Si-doped AlAs (F-43m, 6.25% of Al sites substituted, 1.4×10²¹ cm⁻³), periodic dopants in charge state q = 0, undoped lattice parameters from r2SCAN, w/o SOC; LAK on r²SCAN geometries (remark: not checked against measurements); calculated host Eg without dopants 2.167 eV
amorphous InGaZnO_x (In/Ga/Zn molar ratio 1/4/1), Ga atom (bonded to 4 O; 2.64 Å from the defect) at interstitial H (charge -1; as H on metal; nearest metals Ga at 1.7 Å, Ga at 1.8 Å, Ga at 2.6 Å, Zn at 2.7 Å and In at 3.1 Å); LAK on r²SCAN geometries (remark: such values missed their lab check; a learned potential made the glass; usually not the lowest form at this charge); ⁷¹Ga quadrupolar coupling constant C_Q 11.7 MHz
wurtzite gallium(III) nitride, Ca-on-Ga substitution next to interstitial Ga, defect charge of 0; r²SCAN; N Bader charge (one atom, 4.6 Å from the defect center) -1.61 e
elementary step SiH2I2* → SiHI2* + H* on tetragonal MoSi2(112) (Si termination) with PF3 pre-adsorbed at 4.0 per nm², surface cell area 1.24 nm²; rev-vdW-DF2 (remark: this method missed its lab check on clean surfaces' barriers; the layer has a lower arrangement that the search missed; the surface itself rearranges; the layer rearranges into a lower form than its reference; the search may have missed a lower arrangement of the layer; only an estimate, as no saddle converged); transition-state energy relative to the gas-phase reactant 0.63 eV